formula	space group	case	functional	remark	highest optical phonon frequency at Γ [cm^-1]
ScGaAl2N4	#65	+1.5% uniaxial strain along [100]	r²SCAN	without LO-TO splitting	757
BaMgPO4F	#15	-	PBEsol0	without LO-TO splitting	1061